Q: What does PET-MAD-S 1.6 (machine-learned potential) give for In2Ga2Al3P7 (R3m)?
A: The bulk elastic modulus is 75 GPa.